DFT results

Formula, Space group, Case, Theory, Calculated band gap [eV]
Lu8AsP3Sb4, I4/mmm, -, HSE03, 0.00
TaNb5C6, R32, -1.5% biaxial strain in the (0001) plane, DFT-LDA, 0.00
HfTiVTe6, P3m1, -, HSE06 hybrid DFT, 0.00
MnMoS4Cl, P4/nmm, -, r2SCAN+rVV10, 0.00
WMo3S6Se2, Imm2, -, HSE06 hybrid DFT, 1.17
PbMgS2, P3m1, -, mBJ, 2.03
PbTi2SnO6, Fm-3m, -, LDA+U, 1.55
Hg3Zn2S5, I-4m2, on the lattice of Cd3Zn2S5, HSE06 hybrid DFT, 1.30
C2Cl4N3P, Cmcm, at 4 GPa, TASK, 4.17
La2Rh4FeSb3, P-4m2, -, HSE06 hybrid DFT, 0.00
PtGeTe, Pca2_1, -, HSE06 hybrid DFT, 0.34
LuScO3, R3m, on the lattice of GaScO3, GGA-PBEsol, 2.80
RuCo2AlC, P4/mmm, -, PBEsol+SOC, 0.00
YScTl2Se4, P-1, P2/m order, GGA-PBEsol, 0.45
carbon diselenide, Pa-3, -, r2SCAN+D3(BJ), 2.67
Ag5PO4F2, Amm2, -1.5% uniaxial strain along [100], HSE06 hybrid DFT, 1.55